Computed values

compound & symmetry & system & theory & remark & result \\
\hline
SrLaNiO4 & Cmcm & Zr substituting for La, 1 in 4 & hybrid DFT (HSE06) & doubtful: the cell isn't fully relaxed & density of electronic states g(E) within roughly 0.4 eV on either side of the Fermi level 0.000 states/eV per atom; net magnetic moment of the simulation cell (spin only) 5 μ_B; largest atomic spin magnetic moment 1.659 μ_B \\
SrTeF6 & C2/m, No. 12 & - & DFT-PBEsol & - & G_Hill 13.68 GPa; Hill-averaged Young's modulus 31.29 GPa; ν (Hill average) 0.144; isotropic aggregate VP 3.280 km/s; vt (polycrystal) 2.116 km/s \\
UAs2 & P4/nmm & (100) surface, 3.9 Å film & DFT (LDA) & - & electron affinity (EA) 5.14 eV \\
SrCaNi3 & P3m1, No. 156 & - & DFT (r2SCAN) & - & formation energy from the elements -0.07 eV atom⁻¹ \\